| formula | symmetry | case | functional | remark | result |
|---|---|---|---|---|---|
| pyridine adsorbed on bare InP(110) | - | intact molecule, surface coverage 0.68 nm^-2 | HSE06-D3//r²SCAN+rVV10 | the same calculation in r2SCAN+rVV10 missed its lab check | E_slab+ads − E_slab − E_ads,free -1.36 eV |
| CoSi2 | Fm-3m | free-standing 1.24 nm thick (100) film, 9 atomic layers, both faces Si-terminated, with 7.1 Cl atoms/nm² adsorbed in an ordered layer on the top face, 300 K, current along [001] | RPBE on rescaled r²SCAN geometries | not checked against measurements | conductance per unit width in the ballistic limit 12.2 G₀/nm; ballistic conductance per unit area 0.751 ×10¹⁵ S/m²; (G_bal/A)/(G_bal/A)_bulk 0.954; fraction of bulk conductivity at the same constant scattering time 0.730; G_bal/G_bal,clean along the same crystal direction 0.819 |
| InGaZnO₄ (indium gallium zinc oxide) | P2/m, no. 10 | missing indium atom (VIn), Ga and Zn ordered in rows, charge -2, spin 1/2, on the In site with 6 O at a mean 2.19 Å, about Cs symmetry, nucleus: In with 6 O at 2.11 to 2.29 Å, 3.97 Å from the atom with the most spin, mean of 2 alike | PBEsol on HSE06 geometries | the isotropic part lacks core polarization | isotropic hyperfine coupling constant a_iso for ¹¹⁵In -15.2 MHz; anisotropic ¹¹⁵In hyperfine interaction constant b (A∥ = a + 2b) 0.13 MHz |
| an extra Na atom in amorphous MgSiO3 | - | Fermi level at mid-gap | PBEsol on r²SCAN geometries | not checked against measurements; a learned potential made the glass | q of the most stable charge state 1 e |
| ALD surface step H₂* + Cl* → HCl* + H* on Ru(0001) with 6.9 nm⁻² of preadsorbed Cl | - | 1.02 nm² surface supercell | RPBE//rev-vdW-DF2 | it binds differently on the clean surface; the clean surface's value is doubtful | difference in gas-referenced transition-state energy between the covered and clean surfaces (covered − clean) 1.56 eV |
| rock-salt ZrN | - | pair made of an oxygen dopant on a nitrogen site and a missing nitrogen atom (ON–VN), most stable configuration on the diffusion path | PBEsol | a rival form or path lies close; not checked against measurements | lowest principal value of the force dipole tensor (positive when it dilates the crystal) 0.0 eV; middle principal value of the elastic dipole tensor Pij (positive = expands the crystal) 0.5 eV; largest eigenvalue of the defect force-dipole tensor (positive when the defect expands the lattice) 0.7 eV |
| gas-phase dissociation GeCl3(O2CH)⁻ → GeCl2(O2CH)⁻ (rearranged) + Cl | - | - | ωB97M-V//ωB97X-D3(BJ) | not checked against measurements | dissociation energy at 0 K 1.75 eV |
| clean Pt(111) | - | one impact of a neutral 4 eV Xe atom, 45° off-normal incidence, aimed along a line 0.97 Å from one top-layer Pt atom and 1.34 Å from another, substrate temperature 0 K, at the instant of maximum force on the projectile | PBEsol on r²SCAN geometries | not checked against measurements; one trajectory, not a mean | potential energy relative to the slab at rest and the projectile at infinity 1.04 eV |
| Si at the symmetric Σ11 (113)[1-10] tilt GB in face-centered cubic Cu | - | replacing Cu, 4.72 solute atoms per nm² | LAK + Landauer transport | the same calculation in r2SCAN missed its lab check on pure metals' clean boundaries; may not be converged | ΔRA relative to the clean boundary 0.205 fΩ m²; RA product 0.272 fΩ m²; mean reflection coefficient for electrons 23.6 %; Landauer G/A 0.8650 ×10¹⁵ S/m² |
| clean Rh(111) | - | Cl atom (in Cl5W; bonded to W, and to Rh of the surface; one of 3 alike) of reacted WCl6 (split into Cl5W (on Rh) and Cl (on Rh)), coverage = 1.01/nm2 | r²SCAN ΔSCF on r²SCAN+rVV10 geometries | its lab check passed, but had no case like this; other products may be lower | EB(Cl 2p3/2) (EF = 0, calibrated to one experimental line) 198.54 eV |
| 5-layer stack of WSe2 in AbA CaC BcB CbC BaB stacking | - | site order: bottom to top, uppercase = anion | r²SCAN+rVV10 | not checked against measurements | theoretical bandgap energy 1.23 eV |
| freestanding (110) film of cubic-phase CeO₂ (fluorite, space group Fm-3m) with a thickness of 8 cation layers | - | exchange of one O for 2 F on both faces, 1 per face per 42 Å² cell | one-shot HSE06 on r²SCAN+rVV10 orbitals and geometries | not checked against measurements; one-shot gaps come out too wide in this compound; the k-mesh can miss a band edge | electron affinity averaged over both surfaces 3.91 eV; theoretical bandgap energy (counting any surface states) 4.36 eV |
| (101) surface of α-cristobalite SiO₂ with a single-silanol density of 4.9 nm⁻² | - | F atom (in ClF2; bonded to Cl; F-Cl 1.77 Å) of reacted ClF3 (split into ClF2HO (with OH from the slab, with no bond to the surface) and F (on Si)), coverage = 0.61/nm2 | r²SCAN ΔSCF on r²SCAN+rVV10 geometries | not checked against measurements; other products may be lower | core-level shift (CLS) of F 1s with respect to the mean over the distinct F atoms bound to Cl in the free ClF₃ molecule -3.39 eV; initial-state part of the F 1s shift (relative to F bonded to Cl in gaseous ClF3, the mean over its unlike such atoms) -2.39 eV; final-state (screening) part of the F 1s shift (relative to F bonded to Cl in gaseous ClF3, the mean over its unlike such atoms) -1.00 eV |
| gaseous Mo(cod)(CO)2 | - | name: dicarbonyl(1,5-cyclooctadiene)molybdenum | ωB97M-V without VV10//ωB97X-D3(BJ) | - | molecular dipole moment 4.68 D |
| [In(H₂O)₆]³⁺(aq) + C₂H₃N(aq) ⇌ [In(C₂H₃N)(H₂O)₅]³⁺(aq) + H₂O | - | ligand, in any protonation state: acetonitrile | ωB97M-V/C-PCM//B3LYP-D4 with no outer waters | the same calculation in ωB97M-V/SMD missed its lab check | log10 of the complex formation constant at 25 °C -0.2 |
| gas-phase reaction ZrMeCl3 → ZrMeCl2 + Cl | - | - | ωB97M-V//PBE0-D3(BJ) | not checked against measurements | enthalpy of bond dissociation at 298 K 496.8 kJ mol⁻¹; G(products) − G(reactants) at 298 K and 1 bar 452 kJ mol⁻¹; G(products) − G(reactants) at 500 K and 1 bar 422 kJ mol⁻¹; G(products) − G(reactants) at 700 K and 1 bar 392 kJ mol⁻¹ |